Formula & Space group & Method & Result \\
\hline
Nb₂WZn & P4/mmm & DFT (r2SCAN) & electric field gradient (EFG) V_zz at niobium nuclei 0.74 ×10²¹ V/m²; EFG asymmetry parameter η at the Nb site 0.00; magnitude of C_Q(Nb) 5.75 MHz; highest NQR transition frequency for Nb 0.959 MHz; electric field gradient (EFG) V_zz at tungsten nuclei 4.78 ×10²¹ V/m²; EFG asymmetry parameter η at the W site 0.00 \\
Rb₂Mg₃HgF₁₂ & R-3m & DFT (r2SCAN) & electric field gradient (EFG) V_zz at rubidium nuclei 1.29 ×10²¹ V/m²; EFG asymmetry parameter η at the Rb site 0.00; magnitude of C_Q(Rb) 4.15 MHz; highest NQR transition frequency for Rb 2.08 MHz; electric field gradient (EFG) V_zz at magnesium nuclei 2.57 ×10²¹ V/m²; EFG asymmetry parameter η at the Mg site 0.25 \\
Ga₄GeSb₂Se & I-42m & r²SCAN+rVV10 & electric field gradient (EFG) V_zz at gallium nuclei 10.1 ×10²¹ V/m²; EFG asymmetry parameter η at the Ga site 0.52; magnitude of C_Q(Ga) 41.7 MHz; highest NQR transition frequency for Ga 21.8 MHz; electric field gradient (EFG) V_zz at germanium nuclei -1.47 ×10²¹ V/m²; EFG asymmetry parameter η at the Ge site 0.00 \\
CsYSeS & P-3m1 & r²SCAN+rVV10 & electric field gradient (EFG) V_zz at sulfur nuclei -0.68 ×10²¹ V/m²; EFG asymmetry parameter η at the S site 0.00; magnitude of C_Q(S) 1.14 MHz; highest NQR transition frequency for S 0.570 MHz \\
LiAg₅Br₂Cl₄ & Amm2 & r²SCAN+rVV10 & electric field gradient (EFG) V_zz at lithium nuclei -0.031 ×10²¹ V/m²; EFG asymmetry parameter η at the Li site 0.25; magnitude of C_Q(Li) 0.030 MHz; highest NQR transition frequency for Li 0.015 MHz; electric field gradient (EFG) V_zz at bromine nuclei -14.1 ×10²¹ V/m²; EFG asymmetry parameter η at the Br site 0.57 \\
Ni₇Ga & Fm-3m & DFT (r2SCAN) & electric field gradient (EFG) V_zz at gallium nuclei 0.00 ×10²¹ V/m² \\
YB2C2 & P4/mbm & DFT (r2SCAN) & electric field gradient (EFG) V_zz at yttrium nuclei 1.46 ×10²¹ V/m²; EFG asymmetry parameter η at the Y site 0.00; electric field gradient (EFG) V_zz at boron nuclei 1.46 ×10²¹ V/m²; EFG asymmetry parameter η at the B site 0.25; magnitude of C_Q(B) 1.43 MHz; highest NQR transition frequency for B 0.725 MHz \\
La3Pt8Ag & R3m & DFT (r2SCAN) & electric field gradient (EFG) V_zz at silver nuclei -1.52 ×10²¹ V/m²; EFG asymmetry parameter η at the Ag site 0.00 \\